Computed values

crystal, space group, case, functional, remark, result, experiment
NiAl₂, -, "(100)-oriented film, about 8 Å thick ({100} on the underlying tetragonal axes), with In for the outermost Al", HLE17, doubtful, density of states N(E) averaged over approximately E_F ± 0.2 eV 0.369 states/eV per atom, -
kyanite (Al₂SiO₅), "P1̄, No. 2", -, DFT-LDA, doubtful: it includes the strain energy of another functional's geometry, formation energy -3.4 eV per atom, "formation enthalpy -2594.3 kJ/mol (kyanite, 298 K)"